1. Ca$_4$NiGa$_3$ (Pmm2, No. 25): r²SCAN unscreened plasma frequency 3.33 eV, Fermi velocity v$_F$ (rms) 4.28 ×10⁵ m/s, ρ$_{0λ}$ product 20.7 ×10⁻¹⁶ Ω m², min. plasma freq. 1.65 eV, maximum Drude plasma frequency 4.44 eV, figure of merit ρλ along the optimal transport axis 12.5 ×10⁻¹⁶ Ω m²